First-principles data

With r2SCAN molecular dynamics, we obtain for the recoil ejection of F from the surface of monoclinic HfO2(-111) with a hydroxylated surface of 2.3 μ1-OH and 2.3 bridging OH per nm², onto which 0.8 HF per nm² were added (PKA: F with 1 F–Hf bond to the surface, depth from topmost atom: 0.16 Å, direction: outward normal, cell: 1.31 nm², temperature: 0 K) (remark: not checked against measurements) an outward kinetic energy left to the F once it has escaped (estimated after a recoil of 8.505 eV) of 0.64 eV and an outward kinetic energy left to the F once it has escaped (estimated after a recoil of 10.39 eV) of 2.45 eV.
Calculations on the recoil ejection of F from the surface of initially bare cubic TaN(100), then modified (N replaced by 3 F: 1.3 per nm²) (F recoil perpendicular to and away from the surface, outermost site, 1 F–Ta surface bond, cell area 0.77 nm², 0 K) with r2SCAN molecular dynamics (remark: not checked against measurements) yield an outward kinetic energy left to the F once it has escaped (estimated after a recoil of 8.861 eV) of 2.73 eV.